Computed values

With GGA-PBEsol, we obtain for NiAs-type SnPt (space group P63/mmc, #194) ((11-20)-plane biaxial strain: +0.8%) (remark: without LO-TO splitting) a top zone-centre optical mode of 183 cm⁻¹.
Calculations on In2Ag2SSe3 (space group C2, #5) with HISS yield an atomic volume of 27.0 Å³ per atom.
Calculations on TaTiVO6 (space group P42nm, #102) with LC-ωPBE yield a maximum spin magnetic moment on a single atom of 1.649 μB.
Calculations on SrAg5 (space group F-43m) with PBEsol+D3(BJ) yield a D(E) averaged from about 0.4 eV below to about 0.4 eV above E_F of 0.454 states/eV per atom.
Calculations on RuLiF6 (space group P312, #149) (biaxially strained by +2.4% in the (0001) plane, cell otherwise fixed) with r2SCAN meta-GGA yield a lowest optical phonon frequency at Γ (imaginary shown as negative) of 121.0 cm⁻¹.
With GGA-PBEsol, we obtain for AlCd3ScO6 (space group R3m, #160) a calculated electronic band gap of 0.66 eV.
Calculations on LaBaBS4 (space group C2/m, #12) with SevenNet-0 (machine-learned potential) (remark: without LO-TO splitting) yield a top zone-centre optical mode of 739 cm⁻¹.
Calculations on Mg3CdS2Te2 (space group Pm, #6) ((001)-plane biaxial strain: -0.75%) with PET-MAD-S 1.6 (machine-learned potential) yield an atomic volume of 28.1 Å³ per atom.
Calculations on AuS2I (space group C2221, #20) with HSE06+D3 yield an atomic volume of 29.6 Å³ per atom.
Calculations on FeCu2Cl4 (space group I-42m, #121) with BEEF-vdW yield an atomic volume of 23.5 Å³ per atom.
With MACE-MPA-0 (machine-learned potential), we obtain for ordered Mg0.5Zn0.5La (space group Fm-3m, #225) a longitudinal sound velocity v_l (polycrystalline) of 3.547 km/s, a polycrystalline shear wave velocity of 1.975 km/s and a Debye temperature from elastic wave velocities of 213.5 K.
With GGA-PBEsol, we obtain for Zn4TaZr (space group F-43m, #216) a D(E) averaged from about 0.2 eV below to about 0.2 eV above E_F of 1.006 states/eV per atom.